Calculated properties

- alpha-TeO₂ (P4₁2₁2, tetragonal): DFT (r2SCAN) distance to the next valence band 0.07 eV